Simulation summary

1. oxygen interstitial near the interface between monoclinic HfO$_2$(001) and amorphous SiO$_2$, 5.1 Å into the monoclinic HfO2 from interface 2, bonded to 3 Hf + 1 O at charge +2, bonded to 3 Hf at charge -2: hybrid DFT (HSE06) (remark: one site in one model; the defect moves or rebonds away from this site; this method missed its lab check) CTL (0/-2) relative to the m-HfO$_2$ VBM 1.84 eV, (0/-2) charge transition level below the CBM of monoclinic HfO$_2$ 3.84 eV, E(0/-2) − E$_V$, with E$_V$ of amorphous SiO$_2$ 2.41 eV, energy from the 0/-2 transition level up to the amorphous SiO$_2$ CBM 5.07 eV